DFT results

Task: estimate the DFT (r2SCAN) result for an O atom (bonded to 1 In, 1 Ga and 2 Zn; 3.13 Å from the defect) at interstitial H (charge -1; as H on metal; nearest metals Zn at 1.6 Å, Zn at 1.8 Å, In at 2.6 Å, Ga at 3.1 Å and Ga at 3.4 Å) in non-crystalline In–Ga–Zn oxide with [In]:[Ga]:[Zn] = 2:3:1 (remark: not checked against measurements; a learned potential made the glass; usually not the lowest form at this charge; includes a lasting rearrangement of the glass; without the cell's charged background, about 0.2 eV higher per unit of positive charge; with the core hole its sign may differ).
Answer: initial-state oxygen 1s core-electron binding energy minus its mean value in the film without defects 0.73 eV and initial-state contribution to the O 1s binding energy shift, referenced to the same atom with no defect present 0.12 eV

Task: estimate the DFT (r2SCAN) result for an O atom (neighbours In at 2.10 Å (which has 5 O), In at 2.11 Å (6 O), In at 2.11 Å (5 O); 3.02 Å from the defect) at an O vacancy holding one H (charge -1; as H on metal; the missing O was bonded to 2 In and 1 Ga; nearest metals In at 1.9 Å, In at 2.1 Å, Ga at 2.4 Å, Ga at 3.3 Å and Ga at 3.4 Å) in non-crystalline In–Ga–Zn oxide with [In]:[Ga]:[Zn] = 3:2:1 (remark: not checked against measurements; a learned potential made the glass; it may ionize in a larger cell; metals trap two of the electrons, and in HSE06 such forms are almost never as stable as charge +1; without the cell's charged background, about 0.2 eV higher per unit of positive charge; with the core hole its sign may differ).
Answer: initial-state oxygen 1s core-electron binding energy minus its mean value in the film without defects -0.88 eV and initial-state contribution to the O 1s binding energy shift, referenced to the same atom with no defect present -1.02 eV